Q: What does r2SCAN+rVV10 give for PaRbOS$_{2}$ (P2$_{1}$/m, no. 11)?
A: The electron effective mass along [010] is 17 mₑ and the m$_{e}$* (3° from [001]) is 19 mₑ.